First-principles data

r2SCAN predicts that Ba8Pd3 intermetallic (R-3) has a formation energy of -0.33 eV/atom.

HSE06 gives strontium indium tantalum oxide (Sr2InTaO6) (I4/m) a formation energy of -2.76 eV/atom.

vdW-DF-cx predicts that BaZnSnS4 (I-4) has a formation energy of -1.06 eV/atom.

optB86b-vdW predicts that NbHfCS2 (P3m1) has a formation energy of -1.13 eV/atom.

r2SCAN+rVV10 gives potassium tantalum sulfide (KTa2S4) (Pm) a formation energy of -1.30 eV/atom.

r2SCAN+rVV10 gives Rb2MgSnF6 (Fm-3m) a formation energy of -3.09 eV/atom.

r2SCAN gives strontium platinum sulfide (SrPtS) (Cmc21) a formation energy of -1.37 eV/atom.

r2SCAN predicts that BaMgGe4 (P6/mmm) has a formation energy of -0.23 eV/atom.

r2SCAN predicts that Ca2MgCd (P4/mmm) has a formation energy of -0.22 eV/atom.

r2SCAN+rVV10 gives LaBa3SbSe3 (P4/mmm) a formation energy of -2.14 eV/atom.

r2SCAN predicts that Zr3CdAl (Cmmm) has a formation energy of -0.28 eV/atom.

r2SCAN predicts that molybdenum iridium boride (Mo2IrB2) (P4/mbm) has a formation energy of -0.41 eV/atom.

r2SCAN+rVV10 gives KAsBr6 (R-3) a formation energy of -0.65 eV/atom.

PBEsol gives ThAg2 intermetallic (I4/mmm) a formation energy of -0.07 eV/atom.

r2SCAN+rVV10 predicts that germanium arsenide (P63/mmc) has a formation energy of -0.04 eV/atom.

r2SCAN+rVV10 gives Y2CBr2 (R-3m) a formation energy of -1.56 eV/atom.

r2SCAN+rVV10 gives PbLuCuS3 (Cmcm) a formation energy of -1.29 eV/atom.

r2SCAN+rVV10 predicts that LiBi intermetallic (P4/mmm) has a formation energy of -0.41 eV/atom.

r2SCAN gives mercury rhodium sulfide (HgRh2S4) (Fd-3m) a formation energy of -0.54 eV/atom.

r2SCAN gives ordered Hf0.5Ti0.5Ru (P4/mmm) a formation energy of -0.82 eV/atom.

r2SCAN predicts that rubidium chromium arsenide (RbCr3As3) (P21/m) (non-spin-polarized) has a formation energy of -0.17 eV/atom.

HSE06 predicts that magnesium aluminum oxide (Mg3Al2O6) (C2/m) has a formation energy of -2.89 eV/atom.

r2SCAN predicts that Er2LuHg6 intermetallic (P-3m1) has a formation energy of -0.45 eV/atom.

r2SCAN+rVV10 gives silver gold bromide (AgAuBr4) (Ibam) a formation energy of -0.26 eV/atom.